compound & case & functional & remark & H binding energy relative to interstitial H 5.0 Å into a-InGaZnO$_{4}$, positive if bound, E$_{F}$ at the VBM of a-InGaZnO$_{4}$ [eV] & H dissociation energy to interstitial H 5.0 Å into a-InGaZnO$_{4}$, E$_{F}$ at mid-gap of a-InGaZnO$_{4}$ [eV] & E$_{b}$ (positive if bound) vs. interstitial H 5.0 Å into amorphous InGaZnO$_{4}$, E$_{F}$ at the conduction band minimum of amorphous InGaZnO$_{4}$ [eV] \\
\hline
an O vacancy with added H near the interface of amorphous SiO2 on amorphous InGaZnO4 (model 2) & 6.6 Å into the amorphous InGaZnO4 from interface 1 & HSE06 & one site in one model; the defect moves or rebonds away from this site; a lower structure may be missing; the passivant doesn't stay bonded at the defect; an unsure charge correction; its depth differs with its charge; not checked against measurements & 0.02 & 0.02 & 0.02 \\